Computed values

r2SCAN+rVV10 gives In at the Ga position in monoclinic GaZn2AgSe4 (Pm) (1 in 4) (remark: doubtful: it includes the strain energy of another functional's geometry) a ΔE_sub of -0.06 eV.
rev-vdW-DF2 predicts that a 2D slab of monoclinic ordered W0.5Mo0.5S2 (Pc) (1 layer) has a cleaving energy of 0.37 J/m².
DFT (PBEsol) predicts that Au at the Cu position in cubic SnCuCoSc (F-43m) (1 in 8) has a ΔE_sub of -0.04 eV.
r2SCAN+D3(BJ) predicts that a 2D slab of monoclinic USb2O6 (C2/m) (2 layers) has a hole eff. mass (directional harmonic avg.) of 1.696 m_0.
HISS predicts that the (100) face of orthorhombic GaCuZr (Pnma) (6.5 Å film) has a N(E) within ~0.2 eV of EF of 0.544 states/eV per atom.
HSE06 hybrid DFT gives the (001) face of orthorhombic MnCrV3 (Cmcm) (4.0 Å film) a computed band-gap energy of 0.00 eV.
r2SCAN meta-GGA gives hexagonal Ga2NiLu3Ge3 (P-62m) a volume of 18.4 Å3/atom.
PET-OMat-S (machine-learned potential) gives MgLaPd2Zn (I-4m2) a heat of formation of -0.67 eV/atom.
HSE06 hybrid DFT gives the (010) face of monoclinic ordered PbS0.4Se0.2Te0.4 (C2/m) (4.4 Å film) a conduction band minimum below the vacuum level of 3.08 eV.
HSE06 hybrid DFT predicts that the (110) surface of VWPd4 (P4/mmm) (3.9 Å film) has a work function Φ of 4.45 eV.
DFT (PBEsol) gives tetragonal AgPd5Mn4 (P4/mmm) (remark: not the ground state) a c44 of 88.22 GPa and a maximum local spin moment of 3.981 Bohr magnetons.
optPBE-vdW gives a neutral Hf vacancy in Hf2VSnS8 (P2/m) (36-atom cell) a net spin magnetic moment per cell of 1.001 Bohr magnetons and a maximum local spin moment of 0.193 Bohr magnetons.